Pb2TiSnO6 in Pmm2, +1% uniaxial strain along [100]; PBE; longest distance from Pb to its first shell of neighbours: 2.906 Å; mean transverse strain: -0.562 %
α-PbF2 in Pnma; PBEsol; longest distance from Pb to its first shell of neighbours: 2.605 Å
CsPbClI2 in Pmmm, at 1 GPa; PBE; longest distance from Pb to its first shell of neighbours: 2.795 Å; change in volume: -5.804 %
BaPbO3 in Imma, +1% uniaxial strain along [100]; r²SCAN; longest distance from Pb to its first shell of neighbours: 2.184 Å; mean transverse strain: -0.240 %
Pb2Sn2SeSTe2 in Pm, ε_biax = +1% in the (001) plane; PBE; longest distance from Pb to its first shell of neighbours: 3.445 Å; strain normal to the (001) plane: -1.094 %
PbSnSTe in Pmm2, ε_biax = -1.5% in the (001) plane; r²SCAN; longest distance from Pb to its first shell of neighbours: 3.237 Å; strain normal to the (001) plane: 1.317 %
Pb4GeSn3 in P2, -2% uniaxial strain along [001]; r²SCAN; longest distance from Pb to its first shell of neighbours: 2.962 Å; mean transverse strain: 0.738 %
Sn2PbSi5 in Pm, ε_biax = +2.4% in the (001) plane; PBE; longest distance from Pb to its first shell of neighbours: 2.915 Å; strain normal to the (001) plane: -1.072 %
PbGa2O4 in Cc, ε_biax = +0.75% in the (001) plane; PBE; longest distance from Pb to its first shell of neighbours: 2.438 Å; strain normal to the (001) plane: -0.450 %
Au4PbSnP4 in Amm2, ε_biax = -0.75% in the (001) plane; PBE; longest distance from Pb to its first shell of neighbours: 3.334 Å; strain normal to the (001) plane: 0.411 %
Pb2O3 in Cmcm, +1% uniaxial strain along [100]; PBEsol; longest distance from Pb to its first shell of neighbours: 2.897 Å; mean transverse strain: -0.239 %
Pb3CdSn2S6 in Cmmm, ε_biax = -0.75% in the (100) plane; r²SCAN; longest distance from Pb to its first shell of neighbours: 3.170 Å; strain normal to the (100) plane: 0.219 %